Task: estimate the HSE06 hybrid DFT result for δ-NbNi3 (+1.6% biaxial strain in the (010) plane).
Answer: calculated E_gap 0.00 eV

Task: estimate the vdW-DF-cx+U result for ZrW2O8 [P-3m1] (remark: doubtful).
Answer: directionally averaged hole effective mass (harmonic mean) 3.370 m₀

Q: What does DFT (PBEsol) give for MgIn2Se4 [P-42m]?
A: The lowest optical-branch frequency at the BZ center (negative for an imaginary mode) is 52.04 cm⁻¹.

Task: estimate the r2SCAN meta-GGA result for HfZr2 [P6/mmm].
Answer: V/N 22.6 Å³/atom

Q: What does LDA (VWN) give for Au4CuIn [P3m1]?
A: The calculated E_gap is 0.00 eV.

Task: estimate the r2SCAN meta-GGA result for CsCuC2 [P42/mmc] (remark: doubtful: two programs disagree under PBEsol).
Answer: lowest optical-branch frequency at the BZ center (negative for an imaginary mode) 29.25 cm⁻¹

Task: estimate the DFT (PBEsol) result for KBeP [P-6m2] (remark: doubtful).
Answer: directionally averaged hole effective mass (harmonic mean) 0.448 m₀

Q: What does HSEsol+SOC give for IrRu3 [Imm2]?
A: The V/N is 13.1 Å³/atom.